Calculated properties

[PBE+U] Sr2Cr2O5 (Pbam): cell volume per atom = 13.3 Å^3/atom
[PET-OMat-S (machine-learned potential)] tetragonal InBN₂ (P-4m2): cell volume per atom = 10.2 Å^3/atom